Simulation summary

crystal & case & theory & remark & result \\
\hline
the reaction Ir(hfac)(CO)2* → Ir(CF3C(O)CC(CF3)O)(CO)2* + H* on Ir(100) & hfac: hexafluoroacetylacetonate & harmonic transition-state theory on r²SCAN+rVV10//rev-vdW-DF2 & the same calculation in rev-vdW-DF2 missed its lab check on barriers; it probably has a faster way to split & log10 of the forward rate constant in s⁻¹ (200 °C) 8.3; log10 of the forward rate constant in s⁻¹ (300 °C) 9.1; log10 of the forward rate constant in s⁻¹ (400 °C) 9.7; log10 of the backward rate constant in s⁻¹ (300 °C, per site at unit coverages) 3.4; log10 of the reaction probability per collision from the gas (300 °C) 0.0 \\
reaction Rh(CH2CHCHCH2)(Cp)* → Rh(CH2CHCHCH)(Cp)* + H* on Rh(111) precovered with 10.2 O per nm² & periodic surface cell of 1.57 square nanometres & harmonic transition-state theory on RPBE//rev-vdW-DF2 & an adsorbate's ring lies on the surface, and has nearly left its metal; may be too fast, as any rise to the separated fragments isn't counted; the reactant is unbound in this method, so this means little & log10 of the forward rate constant in s⁻¹ (200 °C) 13.0; log10 of the forward rate constant in s⁻¹ (300 °C) 13.1; log10 of the forward rate constant in s⁻¹ (400 °C) 13.1 \\
reaction Ru(EtCp)(dmpd)* → Ru(dmpd)* + (EtCp)* on Ru(10-15) precovered with 1.2 dmpd per nm² & 1.69 nm² cell, dmpd: 2,4-dimethylpentadienyl & harmonic transition-state theory on optB88-vdW//rev-vdW-DF2 & the same calculation in rev-vdW-DF2 missed its lab check on clean surfaces' barriers; the barrier may be far too high, as the path may not begin at the reactant's lowest pose; may be too fast, as any rise to the separated fragments isn't counted & log10 of the forward rate constant in s⁻¹ (200 °C) 7.4; log10 of the forward rate constant in s⁻¹ (300 °C) 8.4; log10 of the forward rate constant in s⁻¹ (400 °C) 9.1; log10 of the reaction probability per collision from the gas (300 °C, if the layer doesn't block it) 0.0 \\
reaction Al(CH3CH(CH2)CH3)3* → Al(CH3CH(CH2)CH3)2* + CH3CH(CH2)CH3* on Al-terminated RuAl(100) precovered with 1.9 (EtCp) per nm² & periodic surface cell of 1.61 square nanometres & harmonic transition-state theory on optB88-vdW//rev-vdW-DF2 & the same calculation in rev-vdW-DF2 missed its lab check on clean surfaces' barriers; the layer rearranges into a lower form than its reference; counts from the reactant's rearranged layer; the top may be too high, as its layer is in a higher form than the reactant's; the search may have missed a lower arrangement of the layer; may be too fast, as any rise to the separated fragments isn't counted & log10 of the forward rate constant in s⁻¹ (200 °C) 4.3; log10 of the forward rate constant in s⁻¹ (300 °C) 5.6; log10 of the forward rate constant in s⁻¹ (400 °C) 6.4 \\
reaction Mo(CH2CHCH2)Cp(CO)2* → Mo(cyclo[CCHCHCHCH])(CH2CHCH2)(CO)2* + H* on Mo(110) precovered with 9.1 CO per nm² & periodic surface cell of 1.75 square nanometres & harmonic transition-state theory on RPBE//rev-vdW-DF2 & the barrier may be far too high, as the path may not begin at the reactant's lowest pose; may be too fast, as any rise to the separated fragments isn't counted; the reactant is unbound in this method, so this means little & log10 of the forward rate constant in s⁻¹ (200 °C) -13.1; log10 of the forward rate constant in s⁻¹ (300 °C) -8.3; log10 of the forward rate constant in s⁻¹ (400 °C) -5.0 \\